Computed values

Crystal & Case & Theory & Remark & Binding energy (positive if bound) relative to interstitial H 3.6 Å into the h-BN (Fermi level at mid-gap of monolayer MoS2) [eV] & Binding energy (positive if bound) relative to interstitial H 3.6 Å into the h-BN (Fermi level at the CBM of monolayer MoS2) [eV] \\
\hline
V_N+H near the h-BN/1L-MoS$_{2}$ interface & 1.8 Å into the h-BN from interface 1 & r²SCAN+rVV10 & one site in one model; includes a wider rearrangement of the stack; its depth differs with its charge; not checked against measurements & 0.43 & 2.16 \\